Simulation summary

According to DFT-r2SCAN, VRh3 on F-terminated diamond(110) has an interface energy of -2.29 J/m².